{"formula": "tetragonal InAl2As3", "sg": "I-4m2, #119", "xc": "DD-r²SCANH", "computed band gap [eV]": 1.99}
{"formula": "orthorhombic Ba2SrCa", "sg": "Imm2, #44", "xc": "HSE06", "computed band gap [eV]": 0.00}
{"formula": "tetragonal SrMgAg5", "sg": "I-4m2, #119", "xc": "TM", "computed band gap [eV]": 0.00}
{"formula": "InSbS3", "sg": "C2/m", "case": "-1% biaxial strain in the (100) plane", "xc": "r²SCAN+D3(BJ)", "computed band gap [eV]": 1.33}
{"formula": "trigonal HfTi3Si2C6", "sg": "P3m1, #156", "case": "(0001) biaxial strain, ε_∥ = +1.5%, ε_⊥ = 0", "xc": "DD-PBE0", "computed band gap [eV]": 1.25}
{"formula": "RaP2O6", "sg": "P-31m", "xc": "LDA", "computed band gap [eV]": 4.14}
{"formula": "In5GaAs3PSb2", "sg": "P1", "xc": "HISS", "computed band gap [eV]": 0.75}
{"formula": "trigonal Fe2Co", "sg": "P-3m1, #164", "case": "biaxial ε_∥ = -1.5%, (0001) plane", "xc": "r²SCAN+rVV10", "computed band gap [eV]": 0.00}
{"formula": "monoclinic PbCdSn2Se4", "sg": "C2/m, #12", "case": "(010) biaxial strain, ε_∥ = +3%, ε_⊥ = 0", "xc": "r2SCAN", "computed band gap [eV]": 0.71}
{"formula": "tetragonal CoRhPt4Al6", "sg": "I4/mmm, #139", "xc": "rev-vdW-DF2", "computed band gap [eV]": 0.00}
{"formula": "Cs2MgH4", "sg": "I4/mmm", "case": "+1.6% uniaxial strain along [100]", "xc": "DD-RSH-CAM", "computed band gap [eV]": 5.14}
{"formula": "tetragonal RhPt2Zn", "sg": "P4/mmm, #123", "xc": "HSE12s", "computed band gap [eV]": 0.00}
{"formula": "Ti4NiAg", "sg": "P4/mmm", "xc": "HSE06", "computed band gap [eV]": 0.00}
{"formula": "hexagonal CaAuGe", "sg": "P63/mmc, #194", "case": "constrained to the CaPtGe lattice", "xc": "HISS+SOC", "computed band gap [eV]": 0.00}
{"formula": "tetragonal Hf4GeSi", "sg": "I422, #97", "xc": "LDA", "computed band gap [eV]": 0.00}
{"formula": "rhombohedral SrPdBr6", "sg": "R-3, #148", "xc": "CAM-B3LYP", "computed band gap [eV]": 4.37}